compound  space group  case  method  result
LT-TiPtGe  -  (110) plane strained biaxially by +1.5%  GLLB-SC  calculated electronic band gap 1.25 eV
orthorhombic Sc₃Ni₆ZnIn₂  Immm  -  r²SCAN+rVV10  volume per atom 14.3 Å^3/atom
FrLuSe2  R-3m  -  HISS  calculated Eg^dir 3.186 eV
monoclinic Ag₃As₁₁  Cm  -  DFT (PBEsol)  volume per atom 24.1 Å^3/atom
TiMo2Si2C5  R3m  +2% biaxial strain in the (0001) plane  HSE06 hybrid DFT  DOS near EF (about ±0.2 eV) 0.318 states/eV per atom; E_strain 11.49 meV/atom; avg. in-plane stress (+ = tension) 7.730 GPa
Mg2ZnO3  Cc  -1.2% biaxial strain in the (001) plane  r2SCAN meta-GGA  volume per atom 11.6 Å^3/atom
rhombohedral CdHg₂Zn₂Se₅  R3m  -  SevenNet-0 (machine-learned potential)  volume per atom 27.7 Å^3/atom
orthorhombic TiPSe  Immm  -  r2SCAN meta-GGA  lowest Γ-point phonon frequency excluding acoustic modes (imaginary reported as negative) 134.8 cm-1
monoclinic CuHgGaTe₃  Cm  -  DFT (PBEsol)  lowest Γ-point phonon frequency excluding acoustic modes (imaginary reported as negative) 30.03 cm-1; isotropic average of the lattice thermal conductivity tensor at 300 K 2.953 W/mK; average lattice thermal conductivity of the isotopically pure crystal at 300 K 2.974 W/mK
InAlBP3  P3m1  -  HSE06 hybrid DFT  elastic constant C13 52.05 GPa; elastic constant C33 235.2 GPa; elastic constant C44 44.89 GPa; VRH Poisson's ratio 0.268; theoretical Vickers hardness (Hv, empirical model) 7.529 GPa; polycrystalline longitudinal sound velocity 6.644 km/s
triclinic Cu₂ZnGeTe₂Se₂  P1  -  SevenNet-l3i5 (machine-learned potential)  incompressibility 55 GPa
rhombohedral Ca₂RhZn₃  R3̄m  -  DFT-LDA  DOS near EF (about ±0.2 eV) 0.647 states/eV per atom